First-principles data

amorphous Si3N4 with surface densities of 4.3 NH2 and 4.3 NH per nm², reaction N-H* + MoCl5 → N-MoCl4* + HCl at a full inhibitor layer of HCOOH (bound by HCOOH + NH2* → CHO2* + NH3; 4.3 per nm²), 1.16 nm² cell, gas at 10 Pa / transition-state theory on optB88-vdW//r2SCAN+rVV10 (remark: not checked against measurements; its edge-sharing tetrahedra may be unusually reactive; one patch of a glass that a learned potential made; the slab has a lower form; with estimated vibrations) / log₁₀ of the net reaction rate per surface site (s⁻¹) at 250 °C, side reactions ignored -0.6 / log₁₀ of the net reaction rate per surface site (s⁻¹) at 400 °C, side reactions ignored -0.6 / log₁₀ of the net reaction rate per surface site (s⁻¹) at 550 °C, side reactions ignored -0.6
α-cristobalite SiO2(101) slab terminated with chlorine at 4.9 atoms/nm², reaction Cl* + aniline → NHPh* + HCl, 1.63 nm² cell, gas at 10 Pa / transition-state theory on HSE06-D3(BJ)//r2SCAN+rVV10 (remark: r2SCAN+rVV10 missed its lab check on sticking probabilities) / log₁₀ of the net reaction rate per surface site (s⁻¹) at 150 °C, side reactions ignored -9.7 / log₁₀ of the net reaction rate per surface site (s⁻¹) at 250 °C, side reactions ignored -8.1 / log₁₀ of the net reaction rate per surface site (s⁻¹) at 350 °C, side reactions ignored -7.0 / log₁₀ of the net reaction rate per surface site (s⁻¹) at 450 °C, side reactions ignored -6.2
amorphous Al2O3 with 7.2×10¹⁴ OH/cm², reaction acetone → acetone* (bound by its C and its O), 1.11 nm² cell, gas at 10 Pa / transition-state theory on HSE06-D3(BJ)//r2SCAN+rVV10 (remark: r2SCAN+rVV10 missed its lab check on sticking probabilities; a lower path may exist; includes a surface proton's move; one patch of a glass that a learned potential made; the product can fall back, so it assumes a further step that takes 1 s; the slab has a lower form) / log₁₀ of the net reaction rate per surface site (s⁻¹) at 150 °C, side reactions ignored -7.2 / log₁₀ of the net reaction rate per surface site (s⁻¹) at 250 °C, side reactions ignored -8.8 / log₁₀ of the net reaction rate per surface site (s⁻¹) at 350 °C, side reactions ignored -9.9 / log₁₀ of the net reaction rate per surface site (s⁻¹) at 450 °C, side reactions ignored -10.6
clean W(110) surface, reaction MoOF4 → MoF4* + O* at a full inhibitor layer of acetylacetone (enol) (bound by Hacac → C5H7O2* + ½ H2; 2.7 per nm²), 1.48 nm² cell, gas at 10 Pa / transition-state theory on optB88-vdW//r2SCAN+rVV10 (remark: not checked against measurements; from a constrained structure, not a true saddle; the adsorbed precursor is ionized, so this holds only at about one per cell; the product can fall back, so it assumes a further step that takes 1 s; with estimated vibrations) / log₁₀ of the net reaction rate per surface site (s⁻¹) at 250 °C, side reactions ignored -8.2 / log₁₀ of the net reaction rate per surface site (s⁻¹) at 400 °C, side reactions ignored -7.8 / log₁₀ of the net reaction rate per surface site (s⁻¹) at 550 °C, side reactions ignored -8.8
clean Ru(0001) surface, reaction RuO4 → RuO3* + O* at a full inhibitor layer of thiophene (bound by thiophene → C4H4S*; 2.5 per nm²), less one molecule per cell,, 1.57 nm² cell, gas at 10 Pa / transition-state theory on rev-vdW-DF2//r2SCAN+rVV10 (remark: not checked against measurements; an unconfirmed saddle; other bonds change too; with estimated vibrations) / log₁₀ of the net reaction rate per surface site (s⁻¹) at 150 °C, side reactions ignored 4.3 / log₁₀ of the net reaction rate per surface site (s⁻¹) at 250 °C, side reactions ignored 4.3 / log₁₀ of the net reaction rate per surface site (s⁻¹) at 350 °C, side reactions ignored 4.2
amorphous HfO2 with 6.7×10¹⁴ OH/cm², reaction O-H* + MoO2Cl2 → O-MoO2Cl* + HCl at a full inhibitor layer of butylphosphonic acid (bound by BuPO3H2 + OH* → PC4H10O3* + H2O; 3.3 per nm²), less one molecule per cell,, 1.19 nm² cell, gas at 10 Pa / transition-state theory on r2SCAN+rVV10 (remark: not checked against measurements; one patch of a glass that a learned potential made; with estimated vibrations) / log₁₀ of the net reaction rate per surface site (s⁻¹) at 250 °C, side reactions ignored 1.5 / log₁₀ of the net reaction rate per surface site (s⁻¹) at 400 °C, side reactions ignored 0.9 / log₁₀ of the net reaction rate per surface site (s⁻¹) at 550 °C, side reactions ignored 0.6